First-principles data

Within LDA, rhombohedral Fe1 Ir2 Zn1 in R-3m, rhombohedral (parallel spins) is found to have a magnetization M of 0.66 μ_B/atom.

Within TPSS, tetragonal Co2 Mo1 Pt1 in I4/mmm, tetragonal (under 5 GPa pressure) is found to have a magnetization M of 0.00 μ_B/atom.

RbCrTe2 in C2/c was studied in PBEsol (remark: doubtful: it relaxed to a cell whose proportions differ from the given one's by over 8%), where its magnetization M equals 0.00 μ_B/atom.

tetragonal Na3 Ni1 O2 in P4_2/mnm, tetragonal ((001)-layered antiferromagnetic order) was studied in r2SCAN, where its magnetization M equals 0.00 μ_B/atom.

tetragonal Co1 Cu3 Sc4 in P4/mmm, tetragonal was studied in PBEsol+SOC, where its magnetization M equals 0.05 μ_B/atom.

Within r2SCAN, Gd2BiO2 in I4/mmm (+1% biaxial strain in the (001) plane) is found to have a magnetization M of 2.80 μ_B/atom.

Within LDA, monoclinic C2 Cu1 N2 Se2 in C2/m, monoclinic (under 0.5 GPa pressure) (remark: doubtful) is found to have a magnetization M of 0.00 μ_B/atom.

Within PBEsol, orthorhombic Al1 Co4 Mn3 in Cmmm, orthorhombic (+2.25% (001) biaxial strain) is found to have a magnetization M of 1.51 μ_B/atom.